C16H22O14P4Pr2 (P-1) / r²SCAN+rVV10 (remark: 4f levels left out) / energy above the hull (EAH): 95 meV per atom / ρ: 2.44 g/cc
Cs₃CmSb₂O₆ (#164) / r²SCAN / average volume per atom: 22.9 Å³/atom
Sr4HfTi3O12 (Cmmm) / r²SCAN / splitting of the top two valence bands: 0.00 eV
MnLi₂NaH₆ (#146) / r²SCAN / Vzz at the Na nucleus: 0.94 ×10²¹ V/m² / (Vxx − Vyy)/Vzz at the Na site: 0.29 / unsigned quadrupole coupling constant (QCC) of Na: 2.37 MHz / highest nuclear quadrupole resonance frequency of sodium: 1.20 MHz / Vzz at the Mn nucleus: 11.7 ×10²¹ V/m² / (Vxx − Vyy)/Vzz at the Mn site: 0.26
CoKRbCl₄ (#11) / r²SCAN+U+rVV10 shifted to the HSE06 gap / refractive index n along [010] at λ = 589 nm: 1.64 / refractive index at 589 nm in a direction 42° from the a axis: 1.65 / refractive index (589 nm, 22° from c): 1.66
HfCuCsSe₂S (#63) / r²SCAN+rVV10 / average QTAIM atomic volume of Cs: 34.1 Å³ / average QTAIM atomic volume of Cu: 13.1 Å³ / average QTAIM atomic volume of Hf: 12.9 Å³ / average QTAIM atomic volume of Se: 32.2 Å³ / average QTAIM atomic volume of S: 24.5 Å³
NiNd₂BaO₅ (#71) / r²SCAN+U / m*_DOS (electrons): 0.97 mₑ / conduction band effective density of states Nc at 300 K: 2.4e+19 cm^-3 / energy distance to the next-lowest conduction band with the same spin orientation: 0.88 eV / hole effective mass mp*: 1.9 mₑ / hole density-of-states effective mass: 5.1 mₑ / 300 K effective density of valence-band states NV: 2.9e+20 cm^-3
Cu₂SbTe₂ (#194) / r²SCAN+rVV10 / average volume per atom: 22.6 Å³/atom
PdAg₂Br₈ (#12) / r²SCAN+rVV10 shifted to the HSE06 gap / calculated energy difference ΔE (absorption onset minus band gap): 0.20 eV / direct optical absorption onset E_onset at 10 μm⁻¹: 2.15 eV / optical absorption coefficient for vertical transitions at a wavelength of 589 nm: 7.3 per μm / limiting efficiency of a 0.5-micrometre-thick solar cell based on the direct absorption spectrum: 26.4 %
Ca2AgIn3 (Pmm2) / r²SCAN / R at λ = 450 nm: 54 % / R at λ = 550 nm: 59 % / R at λ = 633 nm: 65 % / R at λ = 650 nm: 67 %
TaRa₂Li₃N₄ (#15) / r²SCAN / Vzz at the Ra nucleus: -25.5 ×10²¹ V/m² / (Vxx − Vyy)/Vzz at the Ra site: 0.61 / Vzz at the Ta nucleus: -4.37 ×10²¹ V/m² / (Vxx − Vyy)/Vzz at the Ta site: 0.71 / unsigned quadrupole coupling constant (QCC) of Ta: 335 MHz / highest nuclear quadrupole resonance frequency of tantalum: 68.0 MHz
Rb₃BaBiP₄O₁₄ (#4) / HSE / calculated band gap: 6.36 eV
Ba₄SiP₄ (#137) / r²SCAN+rVV10 / me*: 0.55 mₑ
ZnScInSe3 (P21/m) / r²SCAN+rVV10 / shortest Zn–Se distance: 2.42 Å / shortest Sc–Se distance: 2.65 Å / shortest In–Se distance: 3.08 Å
antiperovskite SnSr₃O / HSE / calculated min. direct gap: 0.16 eV / calculated band gap including spin-orbit coupling: 0.00 eV
In₄IrNiBa₂ (#38) / r²SCAN / calculated band gap including spin-orbit coupling: 0.00 eV
Cs4FeO3 (P-1) / HSE / calculated band gap: 2.49 eV
VSn₂F₈ (#12) / r²SCAN+U+rVV10 / Vzz at the Sn nucleus: -14.9 ×10²¹ V/m² / (Vxx − Vyy)/Vzz at the Sn site: 0.39 / Vzz at the V nucleus: 3.76 ×10²¹ V/m² / (Vxx − Vyy)/Vzz at the V site: 0.06 / unsigned quadrupole coupling constant (QCC) of V: 4.73 MHz / highest nuclear quadrupole resonance frequency of vanadium: 1.01 MHz
Sn₂Pd₅Y (#71), 119Sn Mössbauer spectroscopy / r²SCAN / Sn Mössbauer isomer shift with respect to CaSnO₃ or SnO₂: 1.81 mm/s / quadrupole splitting (QS) at the Sn site: 1.91 mm/s / Vzz at the Sn nucleus: -23.1 ×10²¹ V/m² / (Vxx − Vyy)/Vzz at the Sn site: 0.03
Ni₅Co₂ (#15) / r²SCAN / first-neighbor distance r(Co–Co): 2.43 Å / first-neighbor distance r(Ni–Ni): 2.44 Å / shortest Co–Ni distance: 2.45 Å
In₅AgZr₂ (#55) / r²SCAN / number of electrons in occupied 4d states per Zr atom: 3.3 / Zr 4d-band center vs. EF (occupied states): -2.09 eV / number of electrons in occupied 4d states per Ag atom: 9.7 / Ag 4d-band center vs. EF (occupied states): -5.40 eV / number of electrons in occupied 5s states per In atom: 1.1 / In 5s-band center vs. EF (occupied states): -6.19 eV
Au₃Ag₂ (#139) / r²SCAN / N(EF): 0.26 per eV per atom
Ru₅TaSc₄ (#123) / r²SCAN / interband imaginary permittivity ε″ at 0.5 eV: 36 / interband imaginary permittivity ε″ at 0.75 eV: 18 / interband imaginary permittivity ε″ at 1 eV: 10 / interband imaginary permittivity ε″ at 1.25 eV: 9.9 / interband imaginary permittivity ε″ at 1.5 eV: 15 / interband imaginary permittivity ε″ at 2 eV: 17
RbGaCr2O8 (C2/m) / r²SCAN / Vzz at the Rb nucleus: -4.81 ×10²¹ V/m² / (Vxx − Vyy)/Vzz at the Rb site: 0.17 / unsigned quadrupole coupling constant (QCC) of Rb: 15.5 MHz / highest nuclear quadrupole resonance frequency of rubidium: 7.80 MHz / Vzz at the Ga nucleus: 0.99 ×10²¹ V/m² / (Vxx − Vyy)/Vzz at the Ga site: 0.38